- YCuP₂ (No. 129), relaxed using the r2SCAN functional: r2SCAN + Boltzmann transport with a constant relaxation time (remark: this method missed its lab check on Hall coefficients for a constant mean free path; the mean Hall coefficient's sign depends on the scattering that is assumed; so anisotropic that a polycrystal's value can lie far from the mean; numerically unsure, as it hardly conducts in one direction) 295 K ordinary Hall coeff. (low field, B along a, − for electrons, + for holes) -5.89 ×10⁻¹⁰ m³/C, RH (ordinary, B → 0, B ∥ c, T = 295 K, negative if electron-like) 0.717 ×10⁻¹⁰ m³/C, orientationally averaged weak-field ordinary Hall coefficient at 295 K -3.69 ×10⁻¹⁰ m³/C
- wurtzite ZnO with Li on 4.17% of the cation sites and B on 4.17% of the cation sites, stress-free, one quasi-random Zn44Li2B2O48 cell: r2SCAN+rVV10 mean Z*⊥(Zn), perpendicular to c 2.07 e, mean Z*∥(Zn), parallel to c 2.12 e, mean Z*⊥(Li), perpendicular to c 1.03 e, mean Z*∥(Li), parallel to c 1.10 e, mean Z*⊥(B), perpendicular to c 2.66 e, mean Z*∥(B), parallel to c 2.58 e